Computed values

| Compound | Space group | Theory | Remark | Formation enthalpy [eV per atom] |
|---|---|---|---|---|
| monoclinic La4Rh4AlIn | C2/m, no. 12 | r2SCAN meta-GGA | - | -0.82 |
| orthorhombic InGaNAs | Pmm2, no. 25 | MACE-MPA-0 (machine-learned potential) | doubtful: it relaxed to a cell whose proportions differ from the given one's by over 8% | -0.03 |
| rhombohedral BaLi4Bi2 | R-3m, no. 166 | r2SCAN meta-GGA | - | -0.83 |
| cubic Ir3Ge | Fm-3m, no. 225 | DFT-LDA | - | 0.39 |